First-principles data

PBEsol ΔSCF on HSE06 geometries predicts that an Al atom (bonded to 1 F at 1.71 Å and 4 O at 1.82 to 2.05 Å; bonded to the added F; 2.2 Å into the amorphous Al2O3 from the interface) at an As dangling bond (backed by one As, one Ga and one In) with added F (charge -1; spin moment 1 μB; 0.2 Å into the In0.5Ga0.5As from the interface) in a stack of Al2O3 on As-terminated In0.5Ga0.5As(001) (remark: atoms' shifts narrowly missed their lab check; one small model of the interface; the alloy is an ordered stand-in; the passivant doesn't stay bonded at the defect; the defect has rebonded away from its first site; the frozen core made Al's shifts 12% off in test molecules) has an Al 2p initial-state shift referenced to the same atom without the defect of -0.95 eV and a final-state term of ΔEB(Al 2p) relative to the same atom in the defect-free model of 0.07 eV.